Calculated properties

Task: estimate the HSE06 result for a complex of manganese incorporated on the gallium sublattice and hydrogen in an interstitial position (Mn_{Ga}–H_{i}) in hexagonal GaN (charge +1, spin 2, about Cs symmetry, nucleus: Ga with 4 N at 1.94 to 2.02 Å, 4.45 Å from the atom with the most spin) (remark: the isotropic part lacks core polarization).
Answer: A_iso(⁶⁹Ga) 18.2 MHz and anisotropic part (A∥ − a_iso)/2 of the ⁶⁹Ga hyperfine interaction 1.88 MHz

Q: What does r2SCAN on HSE06 geometries give for Nb on Ga's site in β-Ga2O3 [C2/m] (charge +1, spin 1/2, on the Ga site with 6 O at a mean 2.00 Å, about Cs symmetry, nucleus: Ga with 6 O at 1.92 to 2.08 Å, 3.12 Å from the atom with the most spin, mean of 2 alike) (remark: the isotropic part lacks core polarization; in a test radical the isotropic part was over 25% off the all-electron value)?
A: The A_iso(⁶⁹Ga) is 267 MHz and the anisotropic part (A∥ − a_iso)/2 of the ⁶⁹Ga hyperfine interaction is 2.37 MHz.